At the r2SCAN meta-GGA level, tetragonal Sn2Ag4Sr (P4_2/mnm, no. 136) shows a L* (CIELAB colour) of 81, an a* value of -2, a CIE 1976 b* coordinate of 4 and a C* value in CIELAB color space of 4.

At the r²SCAN+rVV10 level, monoclinic MnH2Te2 (C2/m, no. 12) shows a L* (CIELAB colour) of 68, an a* value of -9, a CIE 1976 b* coordinate of 11 and a C* value in CIELAB color space of 15.

According to r2SCAN meta-GGA, YPdSn (P-62m) has a L* (CIELAB colour) of 71, an a* value of 2, a CIE 1976 b* coordinate of -2 and a C* value in CIELAB color space of 3.

According to r2SCAN meta-GGA, Rh5Cu2SiB2 (P4/mbm) has a L* (CIELAB colour) of 75, an a* value of 1, a CIE 1976 b* coordinate of 1 and a C* value in CIELAB color space of 1.

According to r2SCAN meta-GGA, orthorhombic CoNb (Pnma, no. 62) has a L* (CIELAB colour) of 82, an a* value of 2, a CIE 1976 b* coordinate of 1 and a C* value in CIELAB color space of 2.

According to r2SCAN meta-GGA, ScFeNiAl (F-43m) has a L* (CIELAB colour) of 75, an a* value of 5, a CIE 1976 b* coordinate of 3 and a C* value in CIELAB color space of 5.

According to r2SCAN meta-GGA, rhombohedral AuAg2MgY4 (R-3m, no. 166) has a L* (CIELAB colour) of 74, an a* value of 1, a CIE 1976 b* coordinate of 4 and a C* value in CIELAB color space of 4.

At the r2SCAN meta-GGA level, tetragonal Ir2Zr2Ca (I4/mmm, no. 139) shows a L* (CIELAB colour) of 71, an a* value of -3, a CIE 1976 b* coordinate of 2 and a C* value in CIELAB color space of 3.

At the r2SCAN meta-GGA level, tetragonal CuNi2La2 (P4/mbm, no. 127) shows a L* (CIELAB colour) of 82, an a* value of 1, a CIE 1976 b* coordinate of 3 and a C* value in CIELAB color space of 3.

According to r2SCAN meta-GGA, hexagonal Cu2Sr (P6/mmm, no. 191) has a L* (CIELAB colour) of 77, an a* value of -1, a CIE 1976 b* coordinate of 2 and a C* value in CIELAB color space of 2.

At the r2SCAN meta-GGA level, tetragonal PdMn4Ta5 (P4/mmm, no. 123) shows a L* (CIELAB colour) of 80, an a* value of 0.00, a CIE 1976 b* coordinate of 0.00 and a C* value in CIELAB color space of 0.00.

At the r2SCAN meta-GGA level, hexagonal InZr4MgN2 (P-6m2, no. 187) shows a L* (CIELAB colour) of 77, an a* value of -2, a CIE 1976 b* coordinate of 1 and a C* value in CIELAB color space of 3.

At the r2SCAN meta-GGA level, cubic CuRh2Sb (Fm-3m, no. 225) shows a L* (CIELAB colour) of 74, an a* value of 6, a CIE 1976 b* coordinate of 10 and a C* value in CIELAB color space of 11.

According to r2SCAN meta-GGA, hexagonal SnAl5SrBa4 (P-6m2, no. 187) has a L* (CIELAB colour) of 76, an a* value of 0.00, a CIE 1976 b* coordinate of 3 and a C* value in CIELAB color space of 3.

According to r2SCAN meta-GGA, cubic Ru4ZrY (F-43m, no. 216) has a L* (CIELAB colour) of 90, an a* value of -3, a CIE 1976 b* coordinate of 3 and a C* value in CIELAB color space of 4.

According to r2SCAN meta-GGA, trigonal CuPd3Sc2 (P-3m1, no. 164) has a L* (CIELAB colour) of 71, an a* value of -1, a CIE 1976 b* coordinate of 3 and a C* value in CIELAB color space of 3.

At the r2SCAN meta-GGA level, cubic AlZrFe2 (Fm-3m, no. 225) shows a L* (CIELAB colour) of 73, an a* value of 6, a CIE 1976 b* coordinate of -5 and a C* value in CIELAB color space of 7.

At the r2SCAN meta-GGA level, orthorhombic In3Rh (Pnma, no. 62) shows a L* (CIELAB colour) of 79, an a* value of 0.00, a CIE 1976 b* coordinate of 2 and a C* value in CIELAB color space of 2.

According to r2SCAN meta-GGA, cubic InIrRhSc (F-43m, no. 216) has a L* (CIELAB colour) of 74, an a* value of -2, a CIE 1976 b* coordinate of 7 and a C* value in CIELAB color space of 7.

At the r2SCAN meta-GGA level, tetragonal Ga3PdIr2 (P4/mmm, no. 123) shows a L* (CIELAB colour) of 76, an a* value of 3, a CIE 1976 b* coordinate of 9 and a C* value in CIELAB color space of 9.

According to r2SCAN meta-GGA, tetragonal RuFe2Mn (I4/mmm, no. 139) has a L* (CIELAB colour) of 83, an a* value of -2, a CIE 1976 b* coordinate of -3 and a C* value in CIELAB color space of 3.

At the r²SCAN+U level, rhombohedral PbFeB2O6 (R-3, no. 148) shows a L* (CIELAB colour) of 56, an a* value of 3, a CIE 1976 b* coordinate of 20 and a C* value in CIELAB color space of 20.

According to r2SCAN meta-GGA, orthorhombic RuMg2Sc3 (Cmmm, no. 65) has a L* (CIELAB colour) of 79, an a* value of -2, a CIE 1976 b* coordinate of 6 and a C* value in CIELAB color space of 6.

According to r2SCAN meta-GGA, tetragonal SnRh5Y2B2 (P4/mbm, no. 127) has a L* (CIELAB colour) of 75, an a* value of -1, a CIE 1976 b* coordinate of 3 and a C* value in CIELAB color space of 3.

According to r2SCAN meta-GGA, tetragonal Al2PdTa (P4/mmm, no. 123) has a L* (CIELAB colour) of 77, an a* value of 2, a CIE 1976 b* coordinate of 0.00 and a C* value in CIELAB color space of 2.

According to r2SCAN meta-GGA, tetragonal In4CuNi (I4/mcm, no. 140) has a L* (CIELAB colour) of 85, an a* value of 4, a CIE 1976 b* coordinate of -1 and a C* value in CIELAB color space of 4.

At the r2SCAN meta-GGA level, rhombohedral PdAg3F8 (R-3m, no. 166) shows a L* (CIELAB colour) of 50, an a* value of -9, a CIE 1976 b* coordinate of 9 and a C* value in CIELAB color space of 13.

According to r2SCAN meta-GGA, Sc4C7 (P21/c) has a L* (CIELAB colour) of 71, an a* value of -1, a CIE 1976 b* coordinate of 5 and a C* value in CIELAB color space of 5.

According to r2SCAN meta-GGA, MgPd5Sb (P4/mmm) has a L* (CIELAB colour) of 82, an a* value of 1, a CIE 1976 b* coordinate of 0.00 and a C* value in CIELAB color space of 1.

At the r2SCAN meta-GGA level, orthorhombic Ru2Ni (Cmcm, no. 63) shows a L* (CIELAB colour) of 88, an a* value of 1, a CIE 1976 b* coordinate of 1 and a C* value in CIELAB color space of 1.

According to r2SCAN meta-GGA, tetragonal Au4CuSc5 (P4/mmm, no. 123) has a L* (CIELAB colour) of 64, an a* value of 16, a CIE 1976 b* coordinate of 8 and a C* value in CIELAB color space of 18.

At the r2SCAN meta-GGA level, Ag2HfSn (P4/mmm) shows a L* (CIELAB colour) of 75, an a* value of -3, a CIE 1976 b* coordinate of 2 and a C* value in CIELAB color space of 4.